the reaction Hf(CH3O)(MeCp)(CH3)* → Hf(MeCp)(CH3)* + CH3O* on Hf/N-terminated HfN(100) was studied in rev-vdW-DF2, where its hafnium-oxygen distance in the activated complex (bond being broken) equals 3.34 Å, its imaginary frequency of the transition state (magnitude, rigid slab) equals 117 cm⁻¹, its total net Bader charge of the adsorbed species in the TS geometry equals -0.81 e and its ZPE(TS) − ZPE(reactant state) equals -0.06 eV.